Crystal	Symmetry	Method	Remark	Highest-frequency Γ mode without LO–TO splitting [cm^-1]
Hf5Se4	I4/m	DFT (PBEsol)	without LO-TO splitting	214
La6In2Al	P-62m	PET-MAD-S 1.6 (machine-learned potential)	without LO-TO splitting	239
Mg2Zn3SSe4	Cm	DFT (PBEsol)	without LO-TO splitting	337
Ti4Ta2C5	C2/m	PET-OMAD-S (machine-learned potential)	without LO-TO splitting	802
TiMnRhGe	F-43m	DFT (r2SCAN)	without LO-TO splitting	266
Fe4Ni	R-3m	MACE-MPA-0 (machine-learned potential)	without LO-TO splitting	205
NbSn2S6	P-31m	rVV10	without LO-TO splitting	323
ZrCo2Ni4	I4/mmm	EAM (force field)	without LO-TO splitting	402
Ti2V2W3	R-3m	DFT (PBEsol)	without LO-TO splitting	266
Ca4AgCuN2	Amm2	PET-OMAD-S (machine-learned potential)	without LO-TO splitting	459
Cs5CuAs2	R-3m	DFT (PBEsol)	without LO-TO splitting	265
Ca2PtO4	Pbam	MACE-MPA-0+D3(BJ) (machine-learned potential)	without LO-TO splitting	538
Hf6CuZn5	Immm	SevenNet-0 (machine-learned potential)	without LO-TO splitting	152
BaLa3	P4/mmm	DFT (PBEsol)	without LO-TO splitting	101
Mo2IrCo	P4/mmm	DFT (PBEsol)	without LO-TO splitting	247
HfTiCu	P4/nmm	PET-MAD-S 1.6 (machine-learned potential)	without LO-TO splitting	275